The point defect N_O (6-fold site) in Sr2ZrTiO6 (I4/m, no. 87) (doped with 16.7% nitrogen) was studied in LDA+U, where its cell spin magnetic moment equals 1 Bohr magnetons and its largest local spin magnetic moment μ_spin equals 0.612 Bohr magnetons. the (110) Th3B2C3 surface (P2/m, no. 10) (film thickness 10.4 Å) was studied in GGA-PBEsol, where its calculated Eg equals 0.0 eV. The point defect In_Sn in a sheet of tin monoxide (SnO) (doped with 25% indium) was studied in PBE+D3(BJ) (remark: doubtful), where its density of states within about 0.4 eV of the Fermi energy equals 0.356 states/eV per atom. Cu2CdSnTe2S2 (Fmm2, no. 42) was studied in r²SCAN+rVV10 (remark: doubtful: so small a gap may close between the k-points), where its calculated Eg equals 0.0 eV. the (100) TiNiSi2 surface (Pmn2_1, no. 31) (film thickness 3.8 Å) was studied in GGA-PBEsol, where its calculated Eg equals 0.0 eV. Within PBE+D3(BJ), Bi2SSeTe (R3m) is found to have an atomic volume of 29 Å³/atom. Within GGA-PBEsol, the point defect Ag_Zn in ZnGaAlO4 (Imma, no. 74) (1-in-4 replacement) (remark: doubtful) is found to have a cell spin magnetic moment of 1 Bohr magnetons and a largest local spin magnetic moment μ_spin of 0.396 Bohr magnetons. HfZrSn2S8 (C222, no. 21) was studied in r²SCAN, where its atomic volume equals 26 Å³/atom. Within GGA-PBE, the (001) Au3Cd2 surface (C2/m, no. 12) (film thickness 14.2 Å) is found to have a density of states within about 0.2 eV of the Fermi energy of 0.259 states/eV per atom. The (11-20) surface of WC-type NbN (P-6m2) (5.9 Å film) was studied in MACE-MPA-0 (machine-learned potential), where its surface energy per unit area equals 2.4 J m-2. Pd4Sb4Te3Se (R3) was studied in r²SCAN, where its calculated Eg equals 0.0 eV. Within PBE+D3(BJ), Au (Fm-3m) (remark: doubtful) is found to have a density of states within about 0.4 eV of the Fermi energy of 0.351 states/eV per atom. When Ag (Fm-3m) is measured, the mean surface energy is 1.14 J/m² (crystal-vapor). Within r²SCAN+D3(BJ), the (0001) 4H-silver surface (film thickness 11.7 Å) (remark: doubtful: it includes the strain energy of another functional's geometry) is found to have a surface energy per unit area of 1.3 J m-2. Within r²SCAN, the point defect O_C in TiMo3C2N2 (P-3m1, no. 164) (doped with 12.5% oxygen) is found to have a density of states within about 0.4 eV of the Fermi energy of 0.367 states/eV per atom. Within GGA-PBE, a neutral S vacancy in a sheet of B2S2Te (35-atom cell) (remark: doubtful) is found to have a workfunction of 3.9 eV. Within r²SCAN, the (001) surface of rock-salt YN (Fm-3m) (12.1 Å film) is found to have an average nearest-neighbor distance ⟨dNN⟩ of 2.374 angstrom, a geometric slab thickness excluding atomic radii of 9.673 angstrom and a shortest interatomic contact of 2.343 angstrom.